{"compound": "Co3Fe4Ni", "space_group": "R-3m, No. 166", "system": "transition: Curie", "method": "PBE linear response, mean field", "MFA Curie temperature from linear-response Jij [K]": 2201}
{"compound": "CoFeLu", "space_group": "Imma, No. 74", "system": "transition: Curie", "method": "PBE linear response, mean field", "MFA Curie temperature from linear-response Jij [K]": 1253}
{"compound": "LuMnNi4", "space_group": "F-43m, No. 216", "system": "transition: Curie", "method": "PBE linear response, mean field", "MFA Curie temperature from linear-response Jij [K]": 349}
{"compound": "CrO6RuSr2", "space_group": "Cmc21, No. 36", "system": "transition: Curie", "method": "PBE+U linear response, mean field", "MFA Curie temperature from linear-response Jij [K]": 882}
{"compound": "Co3H", "space_group": "P6322", "system": "transition: Curie", "method": "PBE linear response, mean field", "MFA Curie temperature from linear-response Jij [K]": 1959}
{"compound": "Fe4HfSc", "space_group": "F-43m, No. 216", "system": "transition: Curie", "method": "PBE linear response, mean field", "MFA Curie temperature from linear-response Jij [K]": 1165}
{"compound": "thiospinel Cr4CuFeS8", "system": "transition: Curie", "method": "r²SCAN linear response, mean field", "MFA Curie temperature from linear-response Jij [K]": 465}
{"compound": "Fe7Pt", "space_group": "Im-3m, No. 229", "system": "transition: Curie", "method": "PBE linear response, mean field", "MFA Curie temperature from linear-response Jij [K]": 1695}
{"compound": "Co3Fe2Y", "space_group": "P6/mmm, No. 191", "system": "transition: Curie", "method": "PBE linear response, mean field", "MFA Curie temperature from linear-response Jij [K]": 1888}
{"compound": "half-Heusler NiSbV", "system": "transition: Curie", "method": "r²SCAN linear response, mean field", "MFA Curie temperature from linear-response Jij [K]": 875}
{"compound": "inverse spinel diiron nickel tetraoxide", "space_group": "Imma, No. 74", "system": "transition: Curie", "method": "r²SCAN linear response, mean field", "MFA Curie temperature from linear-response Jij [K]": 1154}
{"compound": "Heusler Co2FeGe", "space_group": "Fm-3m", "system": "transition: Curie", "method": "r²SCAN linear response", "MFA Curie temperature from linear-response Jij [K]": 2050, "linear-response Curie–Weiss temperature ΘCW [K]": 1634, "energy width of the spin-wave dispersion from a linear-response (LR) calculation [meV]": 904, "Dsw (linear response) [meV Å²]": 452}
{"compound": "AgAuMn", "space_group": "Pnma, No. 62", "system": "transition: Curie", "method": "PBE linear response, mean field", "MFA Curie temperature from linear-response Jij [K]": 669}
{"compound": "LiNiPd2", "space_group": "Cmmm, No. 65", "system": "transition: Curie", "method": "PBE linear response, mean field", "MFA Curie temperature from linear-response Jij [K]": 190}
{"compound": "MnSe (manganese monoselenide)", "space_group": "P-43m, No. 215", "system": "transition: Curie", "method": "PBE+U linear response, mean field", "MFA Curie temperature from linear-response Jij [K]": 887}
{"compound": "Sr2CrMoO6", "space_group": "Fm-3m", "system": "transition: Curie", "method": "PBE linear response, mean field", "MFA Curie temperature from linear-response Jij [K]": 595}
{"compound": "AgCrF5", "space_group": "C2/c, No. 15", "system": "transition: Curie", "method": "PBE+U linear response, mean field", "MFA Curie temperature from linear-response Jij [K]": 326}
{"compound": "CoCrO6Sm2", "space_group": "P21/c, No. 14", "system": "transition: Curie", "method": "r²SCAN linear response", "MFA Curie temperature from linear-response Jij [K]": 209, "linear-response Curie–Weiss temperature ΘCW [K]": 209, "energy width of the spin-wave dispersion from a linear-response (LR) calculation [meV]": 49, "Dsw (linear response) [meV Å²]": 225}
{"compound": "Cu2Eu3NP2", "space_group": "R-3m, No. 166", "system": "transition: Curie", "method": "the spins' linear response (PBE+U, then mean field)", "MFA Curie temperature from linear-response Jij [K]": 175, "linear-response Curie–Weiss temperature ΘCW [K]": 148}
{"compound": "CrO12OsSr4Tc2", "space_group": "P4/m, No. 83", "system": "transition: Curie", "method": "r²SCAN linear response, mean field", "MFA Curie temperature from linear-response Jij [K]": 945}
{"compound": "AgMn2O4", "space_group": "P2/m, No. 10", "system": "transition: Curie", "method": "PBE+U linear response, mean field", "MFA Curie temperature from linear-response Jij [K]": 264}
{"compound": "BBeFe4", "space_group": "P4/nbm, No. 125", "system": "transition: Curie", "method": "PBE linear response, mean field", "MFA Curie temperature from linear-response Jij [K]": 1228}
{"compound": "NiF3 (nickel(III) fluoride)", "space_group": "R-3, No. 148", "system": "transition: Curie", "method": "PBE+U linear response, mean field", "MFA Curie temperature from linear-response Jij [K]": 235}
{"compound": "AuMn2NiSb2", "space_group": "P-4m2, No. 115", "system": "transition: Curie", "method": "PBE linear response, mean field", "MFA Curie temperature from linear-response Jij [K]": 451}